Simulation summary

According to r2SCAN, hexagonal Hf2BTe (space group P63/mmc) has a mass density of 11.00 g/cm^3, an energy relative to the most stable decomposition products of -27 meV atom⁻¹, a cohesive energy of 6.16 eV per atom and a DOS(E_F) of 0.47 per eV per atom.
According to PBE force theorem, Monte Carlo, cubic Cu2MnIn (space group Fm-3m) (transition: Curie) has a Curie temperature from the magnetic force theorem of 540 K. As measured, Cu2MnIn (Fm-3m) has a Curie temperature of 500 K (L21).
According to RPBE, NaLi5(CO3)3 (space group P1) (compare: mixture) has a volume calculated with the RPBE functional of 10.97 Å³/atom and a RPBE formation energy of -1.757 eV per atom.
According to r2SCAN, tetragonal Pd5Ag3Sn2 (space group I4/m) has a cell volume per atom of 16.6 Å³/atom.
At the r2SCAN level, tetragonal Fe3Ir2 (space group I4/mmm) shows a ΔE_f of -0.15 eV per atom.
According to r2SCAN+U, orthorhombic Fe3O4 (space group I212121) has a ΔE_f of -1.64 eV per atom. In experiments on Fe3O4 (cubic, Fd-3m), the formation enthalpy is -1117 kJ/mol (293 K).
At the r2SCAN+U level, rhombohedral Ni5O8 (space group R-3m) shows a maximum atomic magnetic moment μ_max of 1.67 Bohr magnetons, a spontaneous magnetization of 0.00 T and a min(E_non-FM) − E_FM of -105.8 meV per magnetic atom.
At the r2SCAN level, Hg4S3 (space group Pm-3n) shows a computed minimum direct energy gap of 1.13 eV.
According to r2SCAN, hexagonal Ho3RhAu2Cd3H3 (space group P-62m) (remark: 4f moments left out) has a net spin moment of 0.00 μB/atom.
At the r2SCAN level, rhombohedral Y2CSe (space group R-3m) shows a cell volume per atom of 20.2 Å³/atom.
At the r2SCAN+rVV10 level, LiSbO2 (space group C2/c) shows a cell volume per atom of 15.1 Å³/atom.
According to r2SCAN+rVV10, trigonal NiTa2Se4 (space group P-3m1) has a maximum atomic magnetic moment μ_max of 0.95 Bohr magnetons, a spontaneous magnetization of 0.00 T, an abs((N_↑ − N_↓)/(N_↑ + N_↓)) at E_F of 0.0 % and a min(E_non-FM) − E_FM of -1 meV per magnetic atom.
At the r2SCAN+rVV10 level, trigonal SrGaCl (space group P-3m1) shows a cell volume per atom of 28.3 Å³/atom.
At the r2SCANh level, monoclinic Li5CuO3 (space group P2/m) shows a computed band-gap energy of 2.92 eV.
At the r2SCAN level, monoclinic BaBOF3 (space group Cc) shows a ΔE_f of -3.56 eV per atom.
According to r2SCAN, orthorhombic Ti2ZnB2 (space group Pmmm) has a shear elastic modulus of 145 GPa and an elastic modulus (E) of 339 GPa.
According to r2SCAN, anti-post-perovskite V3PN has a cell volume per atom of 11.0 Å³/atom.
According to r2SCAN, hexagonal Li2Pt (space group P6/mmm) has a B_0 of 73 GPa.
According to r2SCAN, cubic GdRu (space group Pm-3m) has a computed band-gap energy of 0.00 eV.
According to r2SCAN+rVV10, RbAu3Te2 (space group P-3m1) has a shear elastic modulus of 7 GPa and an elastic modulus (E) of 19 GPa.
At the PBE0 level, monoclinic Ru2O5 (space group C2/c) shows a ΔE_f of -0.83 eV per atom.
At the r2SCAN level, orthorhombic UCoGe (space group Pnma) shows a mass density of 11.60 g/cm^3, an energy relative to the most stable decomposition products of -49 meV atom⁻¹, a cohesive energy of 5.09 eV per atom and a DOS(E_F) of 0.48 per eV per atom.
At the PBE level, brownmillerite Sr2Fe2O5 (space group Ima2) shows a ΔE_f of -2.05 eV per atom. As measured, Sr2Fe2O5 (Ima2) has a formation enthalpy of -509.6 kcal/mol (298 K).
At the DD-RSH-CAM level, MgH(BH4) (space group P61) shows a computed DD-RSH-CAM minimum direct gap minus fundamental gap of 0.04 eV.
According to r2SCAN, siegenite (Ni2CoS4) has a mass density of 4.71 g/cm^3, an energy relative to the most stable decomposition products of 38 meV atom⁻¹, a cohesive energy of 4.18 eV per atom and a DOS(E_F) of 0.39 per eV per atom.
According to r2SCAN, orthorhombic BaCaPb (space group Pnma) has a cell volume per atom of 38.9 Å³/atom.
According to PBE, K2NiO2 (space group I4/mmm) has a mass density of 2.71 g/cm^3, an energy relative to the most stable decomposition products of -32 meV atom⁻¹ and a cohesive energy of 3.72 eV per atom.
At the r2SCAN level, cubic Li8Cu3Sb4 (space group P-43m) (ISPIN = 1) shows a ΔE_f of -0.49 eV per atom.
At the r2SCAN+D4 level, triclinic Si5N2S3Cl10 (space group P1) shows a mass density of 1.98 g/cm^3 and an energy relative to the most stable decomposition products of 72 meV atom⁻¹.
At the PBE level, cubic Nd3Au3Bi4 (space group I-43d) shows a cell volume per atom of 27.6 Å³/atom.
According to r2SCAN, hexagonal Ti2W3C5 (space group P-6m2) (ISPIN = 1) has a cell volume per atom of 10.2 Å³/atom.
According to HSE06, orthorhombic FeMoO4 (space group Cmcm) has a HSE06 band gap of 2.71 eV.